Task: estimate the GGA-PBE result for Ba3CdFe2O6 in C2/m, No. 12 (remark: doubtful).
Answer: mean density of states in a window of roughly ±0.4 eV centred on EF 0.323 states/eV per atom and electron spin polarization in an energy window around EF -47.15 %

Task: estimate the PET-OMat-S (machine-learned potential) result for a neutral Ni-on-Si antisite (site 2 of 2) in V6Ni16Si7 in Fm-3m, No. 225 (29-atom cell, μi = μi(pure element)).
Answer: defect formation enthalpy ΔHf 2.87 eV

Q: What does vdW-DF-cx give for a (11-20)-oriented surface of PbCdSSe in R3m, No. 160 (slab thickness = 6.1 Å) (remark: doubtful: it includes the strain energy of another functional's geometry)?
A: The E_surf is 0.61 J m⁻².

Task: estimate the PET-MAD-S 1.6 (machine-learned potential) result for Zn2Cd4Se3Te3 in Cm, No. 8.
Answer: bulk modulus K 45 GPa

Task: estimate the LDA result for MgGeO3 in C2/m, No. 12.
Answer: electron band mass 0.30 m_0

Q: What does PET-OMat-S+D3(BJ) (machine-learned potential) give for a neutral Zn-on-Mg antisite (site 1 of 2) in ordered Mg0.75Zn0.25O in C2/m, No. 12 (32-atom cell, μi = μi(pure element))?
A: The defect formation enthalpy ΔHf is 2.99 eV.

Task: estimate the LDA result for a substitutional In impurity at the Si site (10-fold site) in RuPdSi4 in R-3m, No. 166 (site fraction 1/16) (remark: doubtful: it includes the strain energy of another functional's geometry).
Answer: substitutional energy 1.06 eV

Q: What does GGA-PBE give for a (100)-oriented surface of SrNi2As2 in I4/mmm, No. 139 (slab thickness = 8.3 Å)?
A: The average distance from each atom to its closest neighbor is 2.478 Å, the z_max − z_min of the slab's atomic positions is 6.806 Å and the shortest interatomic distance is 2.296 Å.